Simulation summary

With a calculation of effective masses (r²SCAN on HSE06's structure, without spin-orbit coupling), we obtain for Cu2CdSiS4 [Pmn21] a m_h* along the lightest direction of 0.61 mₑ, a hole effective mass in the heaviest direction of 2.96 mₑ, an energy separation between the highest and second-highest valence bands at the VBM k-point of 0.11 eV, a smallest splitting between the lowest and next conduction bands near the conduction band minimum of 0.64 eV, a minimum splitting between the top two valence bands near the VBM of 0.07 eV and a magnitude of the exchange splitting of the conduction band edge of 0.00 eV.
With r2SCAN meta-GGA, we obtain for monoclinic HfNbMo4 [C2/m] a ρ of 10.81 g/cm3, an E_compound − E_competing phases of 34 meV atom⁻¹, an atomization energy per atom of 5.99 eV atom⁻¹ and a total DOS at the Fermi energy of 0.53 per eV per atom.